HZO (HfZrO₄) [Pc, monoclinic], pair made of a Si substitutional on Hf and an Al substitutional on Hf (Si(Hf)–Al(Hf)), an ordered alloy
functional: r2SCAN
remark: the host may rearrange around Al_Hf–Si_Hf(+1)
pairing energy for Al(Hf)[0] + Si(Hf)[+] → (Al(Hf)-Si(Hf))[+] (> 0 is attractive): 0.63 eV